* NiAs-type IrSn, (0001) slab, terminated by a half-occupied layer of Ir, with Sn beneath: r²SCAN work function 3.77 eV
* A15 V3Ge (space group Pm-3n, #223), (111) slab, terminated by 3 V, with Ge beneath: r²SCAN work function 3.86 eV